Within DFT-PBE, I1 K1 (Fd-3m) is found to have a computed band gap of 1.9 eV. Measurements on I1 K1 (Fm-3m) find a band gap of 6.3 eV.